{"formula": "BiAg2SbSe4", "sg": "Imma", "case": "(110) facet, d_slab = 11.4 Å", "xc": "HSE12s", "ionization potential [eV]": 4.95}
{"formula": "Ni2ZrCaSb2", "sg": "R3m", "case": "(11-20) facet, d_slab = 4.3 Å", "xc": "DFT (r2SCAN)", "ionization potential [eV]": 3.56}
{"formula": "WSi2C3", "sg": "I-4m2", "case": "(100) facet, d_slab = 4.7 Å", "xc": "DFT (r2SCAN)", "ionization potential [eV]": 5.15}
{"formula": "Pb4GeTe5", "sg": "I4", "case": "(110) facet, d_slab = 7.1 Å", "xc": "rev-vdW-DF2", "ionization potential [eV]": 4.66}
{"formula": "InCa4Sb", "sg": "P4/mmm", "case": "(101) facet, d_slab = 12.9 Å", "xc": "DFT (r2SCAN)", "ionization potential [eV]": 2.44}
{"formula": "Mn2TiS6", "case": "neutral vacant Mn site (Va_Mn) in a sheet, 27-atom supercell", "xc": "hybrid DFT (HSE06)", "remark": "doubtful", "ionization potential [eV]": 6.15}
{"formula": "BiBaLi", "sg": "P4/nmm", "case": "(100) facet, d_slab = 7.5 Å", "xc": "DFT-PBEsol", "ionization potential [eV]": 3.14}
{"formula": "CdAg2SiS3Se", "sg": "Cm", "case": "(010) facet, d_slab = 3.9 Å", "xc": "DFT (r2SCAN)", "ionization potential [eV]": 5.81}
{"formula": "CuTa2O6", "sg": "P-1", "case": "(001) surface, 11.9 Å film", "xc": "HSE12s", "remark": "not the ground state", "ionization potential [eV]": 6.94}
{"formula": "PbBa2F6", "sg": "Immm", "case": "(001) facet, d_slab = 19.2 Å", "xc": "hybrid DFT (HSE06)", "ionization potential [eV]": 6.11}
{"formula": "VAgK2S4", "sg": "Fddd", "case": "(010) facet, d_slab = 6.4 Å", "xc": "DFT-PBEsol", "ionization potential [eV]": 4.70}
{"formula": "CuCaSb", "sg": "P63/mmc", "case": "(11-20) facet, d_slab = 6.6 Å", "xc": "hybrid DFT (HSE06)", "remark": "doubtful: this k-mesh is coarse for a metal", "ionization potential [eV]": 4.53}
{"formula": "SnPtO4", "case": "sheet", "xc": "DFT-PBEsol", "ionization potential [eV]": 7.29}
{"formula": "LaBrI2", "case": "2D sheet", "xc": "HISS", "ionization potential [eV]": 7.28}
{"formula": "In2S3", "sg": "R-3c", "case": "(11-20) facet, d_slab = 6.6 Å", "xc": "HSE12s", "ionization potential [eV]": 6.90}
{"formula": "LaKS2", "sg": "R-3m", "case": "(11-20) facet, d_slab = 10.6 Å", "xc": "HSE12s", "ionization potential [eV]": 4.92}
{"formula": "SnHf2S5Se", "sg": "Cm", "case": "2D sheet, 1-layer", "xc": "mTASK", "ionization potential [eV]": 6.67}
{"formula": "AuSrP", "sg": "P63/mmc", "case": "(11-20) facet, d_slab = 4.3 Å", "xc": "DFT (r2SCAN)", "ionization potential [eV]": 3.56}
{"formula": "AlBiO3", "case": "thin (100)-oriented layer, with a thickness of about 8 Å, orientation given in the ordered crystal's own axes", "xc": "hybrid DFT (HSE06)", "ionization potential [eV]": 6.18}
{"formula": "CuGeO3", "case": "2D sheet", "xc": "HSE12", "ionization potential [eV]": 8.66}
{"formula": "Cd2SnS2Se", "sg": "P3m1", "case": "(11-20) surface, 7.9 Å film", "xc": "DFT (r2SCAN)", "ionization potential [eV]": 4.79}
{"formula": "Pb3S2Se", "sg": "Immm", "case": "(100) surface, 10.5 Å film", "xc": "hybrid DFT (HSE06)", "ionization potential [eV]": 4.57}
{"formula": "Lu2S2Te", "sg": "Immm", "case": "(010) facet, d_slab = 10.4 Å", "xc": "SG4", "ionization potential [eV]": 5.46}
{"formula": "BaSiF6", "sg": "R-3m", "case": "(11-20) facet, d_slab = 7.2 Å", "xc": "hybrid DFT (HSE06)", "ionization potential [eV]": 10.41}